Crystal	Symmetry	Functional	Incompressibility [GPa]
HgZn3S3Se	R3m	Stillinger-Weber (force field)	86